Calculated properties

Task: estimate the HSE06 result for Ni substituting for Y (Ni_Y) in YAG (yttrium aluminum garnet) in Ia-3d.
Answer: distance between Ni and its nearest neighbor O in the -1 charge state 2.05 Å, Ni dopant offset from the lattice site at q = -1 0.56 Å, distance between Ni and its nearest neighbor O in the -2 charge state 2.01 Å and Ni dopant offset from the lattice site at q = -2 0.92 Å